Compound; Symmetry; Case; Functional; Result; experiment
(100)-oriented LaCo2Ga5 surface; Immm, orthorhombic; 9.9 Å thick film; r2SCAN+rVV10; vacuum work function 4.37 eV; -
Ti2S3; R-3; Sb substituting for S, 1 in 18; r2SCAN; substitution energy E_sub 2.72 eV; -
cooperite (PtS); -; C_{S}, site fraction 1/16; HSE06; "theoretical largest eigenvalue gap in the neighborhood of the Fermi level 0.855 eV; theoretical E_LUMO − E_HOMO 0.000 eV"; undoped PtS (P42/mmc): band gap 0.64 eV (thermal gap)
Zr2Ni2Si3; P21/m, monoclinic; Ti_{Zr} (9-fold site), site fraction 1/8; r2SCAN; substitution energy E_sub 0.99 eV; -